Simulation summary

* PbCdBr2I2 in C2/m: rVV10 lowest zone-center optical phonon frequency (negative if imaginary) 29.64 cm-1
* stannite Cu2HgSnSe4 in I-42m, V substituting for Sn, 1 in 5: rMS-RPBEl (remark: doubtful: the moment doesn't fit the electron count, so bands are partly filled on this k-mesh) net spin magnetization integrated over the cell 1.126 Bohr magnetons, max. atomic spin moment m_s 1.667 Bohr magnetons